Calculated properties

When the transition state for hydrolysis of the In-O bond of the InCl₂(H₂O)-OIn(OH)₂(H₂O) cluster model of In₂O₃ in water (3 further explicit waters, in pure water, hydrolysis; at this point: In-O breaks) is calculated with ωB97M-V/SMD//B3LYP-D4, the In-O Wiberg bond order (bond to the leaving group) is 0.06, the intrinsic atomic orbital charge on the central In is 1.32 e and the intrinsic atomic orbital charge on the leaving O is -0.91 e.
When TS-2 of aqueous H₂O₂ attack, O–O bond preserved, cleaving the In–O bond in In(OH)F(H₂O)-OIn(OH)₂(H₂O), an In₂O₃ cluster model (3 further explicit waters, etchant at 1 mol/L, a path on which the metal first binds the new group; at this point: In-O breaks) is calculated with ωB97M-V/SMD//B3LYP-D4, the In-O Wiberg bond order (bond to the leaving group) is 0.07, the intrinsic atomic orbital charge on the central In is 1.62 e and the intrinsic atomic orbital charge on the leaving O is -0.91 e.